RaMg3Pb2 (C2/m); r²SCAN; formation energy: -0.38 eV/atom